Simulation summary

r²SCANh run on O10SnTi4 (P-1) finished: computed band gap = 3.20 eV
DD-RSH-CAM with spin-orbit coupling run on Mg2Sn3O8 (R-3m) finished: computed band gap = 5.44 eV